DFT results

- threefold-coordinated Ga atom with one dangling bond and three N neighbours, near the interface between Si₃N₄ and the polar faces of GaN, 0.6 Å into the GaN from interface 1, the Ga face, (0001), of GaN against Si3N4, total charge 0, reaction: Ga• + H2 → Ga-H + H: RPBE (remark: one path at one site in one model; the released atom ends up bonded, not free; the H2 is bound to the site; not checked against measurements) forward energy barrier 0.70 eV, reverse energy barrier 1.31 eV, reaction energy, ΔE -0.61 eV
- oxygen vacancy close to the Si(001)–SiO₂ interface in structural model 2, 1.4 Å into the Si from interface 1, total charge 0, reaction: Si-Si + H2O → Si-OH + H-Si: HSE06 (remark: one path at one site in one model; may include a change elsewhere in the stack; not checked against measurements) forward energy barrier 1.35 eV, reverse energy barrier 1.30 eV, reaction energy, ΔE 0.05 eV
- single O vacancy in the near-interface region of an amorphous SiO₂/(2̄01)-oriented β-Ga₂O₃ structure, 1.0 Å into the β-Ga2O3 from interface 1, total charge +1, reaction: H in the O vacancy → the vacancy + H on a nearby anion: HISS (remark: one path at one site in one model; not checked against measurements) forward energy barrier 2.30 eV, reverse energy barrier 0.47 eV, reaction energy, ΔE 1.83 eV
- regular Ge–Ge bond near the Ge(001)/GeO₂ interface, 1.1 Å into the Ge from interface 1, total charge 0, reaction: Ge-Ge + H2 → Ge-H + H-Ge: r2SCAN+rVV10 (remark: one path at one site in one model; the reactants have a lower arrangement; not checked against measurements) forward energy barrier 2.11 eV, reaction energy, ΔE 0.63 eV
- V_O defect in the vicinity of the interface between a-Al₂O₃ and the (112̄0) surface of ZnO, 0.5 Å into the amorphous Al2O3 from interface 1, total charge +2, reaction: H in the O vacancy + H on a nearby anion → the vacancy + H2: HSE06 (remark: one path at one site in one model; not checked against measurements) forward energy barrier 0.81 eV
- near-interface Si dangling bond with two C and one N back-bonds at nitrided SiO2 on 4H-SiC(11-20), 0.6 Å into the 4H-SiC from interface 2, total charge 0, reaction: Si• + HF → Si-F + H: r²SCAN (remark: one path at one site in one model; not checked against measurements) forward energy barrier 0.73 eV, reverse energy barrier 1.64 eV, reaction energy, ΔE -0.91 eV
- V_O defect in the interface region of a-HfO₂ on a-InGa₃Zn₂O₈, 2.0 Å into the amorphous HfO2 from interface 2, total charge +1, reaction: H in the O vacancy → the vacancy + H on a nearby anion: r²SCAN (remark: one path at one site in one model; may include a change elsewhere in the stack; not checked against measurements) forward energy barrier 2.39 eV
- near-interface trivalent silicon (two Si back bonds, one O back bond), Al₂O₃ on Si(001), 0.6 Å into the Si from interface 1, the upper (001) face of Si against Al2O3, total charge 0, reaction: Si• + H2O → Si-OH + H: HSE06 (remark: one path at one site in one model; the released atom ends up bonded, not free; an end point may not be fully relaxed; more than one step, with one saddle converged; the path dips below its start; not checked against measurements) forward energy barrier 0.29 eV
- Si₀.₇₅Ge₀.₂₅(110)/SiO₂ interface with Si₀.₇₅Ge₀.₂₅ pseudomorphically strained to Si, Si dangling bond (backed by three Si, a centre of the Pb family) near the interface, 0.9 Å into the Si0.75Ge0.25 from interface 1, total charge +1, reaction: Si-H + H in a bond of the channel → bare Si + H2: r²SCAN (remark: one path at one site in one model; the same calculation in HSE06 missed its lab check) forward energy barrier 0.93 eV, reverse energy barrier 0.60 eV, reaction energy, ΔE 0.33 eV
- V_O defect in the interface region of a-SiO₂ on a-InGaZnO₄, 3.1 Å into the amorphous InGaZnO4 from interface 2, total charge +1, reaction: H in the O vacancy → the vacancy + H on a nearby anion: r²SCAN (remark: one path at one site in one model; not checked against measurements) forward energy barrier 0.96 eV
- V_O defect in the interface region of a-Al₂O₃ on a-InGaZn₄O₇, 6.7 Å into the amorphous InGaZn4O7 from interface 2, total charge 0, reaction: the O vacancy + H2 → 2 H on its cations: RPBE (remark: one path at one site in one model; not checked against measurements) forward energy barrier 0.76 eV
- regular O atom near the interface of amorphous Al₂O₃ on bixbyite In₂O₃(001), 0.0 Å into the amorphous Al2O3 from interface 2, total charge +1, reaction: O-H → H on another O, sought towards the channel's middle: r²SCAN (remark: one path at one site in one model; not checked against measurements) forward energy barrier 0.11 eV